DFT results

- Ga3NAs2 (space group Pmm2, #25): rev-vdW-DF2 theoretical VBM–CBM gap 0.00 eV
- InSbCl6 (space group P312): BEEF-vdW theoretical direct gap Eg,dir 3.085 eV